transition-state theory on rev-vdW-DF2//r2SCAN+rVV10 gives (1,3-cyclohexadiene)(p-cymene)ruthenium adsorbed on a full inhibitor layer of acetic acid (bound by AcOH + OH* → C2H3O2* + H2O; 0.7 per nm²) on methylated amorphous SiO2 (a model of SiOCH), with 2.8 Si-CH3 and 1.4 OH per nm² (1.45 nm² cell, gas at 10 Pa) (remark: not checked against measurements; one patch of a glass that a learned potential made; the slab may have a lower form; with estimated vibrations) a log10 of the equilibrium fractional coverage by the intact molecule, ignoring reactions (250 °C) of -9.2.